Simulation summary

the gas-phase dissociative electron attachment e⁻ + CFI2 → CI2⁻ + F | B2GP-PLYP-D3(BJ)//ωB97X-D3(BJ) (remark: not checked against measurements) | E$_{th}$ (thermochemical, 0 K) 2.08 eV
gas-phase dissociative electron attachment e⁻ + HfCl4(OMe2) → HfCl3(OMe2) + Cl⁻ | r2SCAN-D4//ωB97X-D3(BJ) (remark: not checked against measurements) | E$_{th}$ (thermochemical, 0 K) 1.54 eV
the gas-phase dissociative electron attachment e⁻ + SiCl2(NMe3) → SiCl2⁻ + NMe3 | B2GP-PLYP-D3(BJ)//ωB97X-D3(BJ) (remark: not checked against measurements) | E$_{th}$ (thermochemical, 0 K) 0.05 eV
gas-phase dissociative ionization e⁻ + TaF5(py) → TaF4(py) + F⁺ + 2 e⁻, py: pyridine | r2SCAN-D4//ωB97X-D3(BJ) (remark: not checked against measurements) | E$_{th}$ (thermochemical, 0 K) 23.89 eV
the gas-phase dissociative ionization e⁻ + AlMe(OiPr) → AlMe⁺ + OiPr + 2 e⁻ | r2SCAN-D4//ωB97X-D3(BJ) (remark: not checked against measurements) | E$_{th}$ (thermochemical, 0 K) 11.12 eV
electron-induced loss of a singly charged iodine cation from gas-phase GeBr$_{3}$I leaving neutral GeBr$_{3}$ and 2 free electrons | ωB97M-V//ωB97X-D3(BJ) (remark: not checked against measurements) | E$_{th}$ (thermochemical, 0 K) 12.63 eV
gas-phase dissociative ionization e⁻ + P(iPr)Cl2 → PCl2 + iPr⁺ + 2 e⁻ | B2GP-PLYP-D3(BJ)//ωB97X-D3(BJ) (remark: not checked against measurements) | E$_{th}$ (thermochemical, 0 K) 10.10 eV
gas-phase dissociative electron attachment e⁻ + AlMe3(CO) → AlMe2(CO) + CH3⁻ | ωB97M-V//ωB97X-D3(BJ) (remark: not checked against measurements) | E$_{th}$ (thermochemical, 0 K) 3.05 eV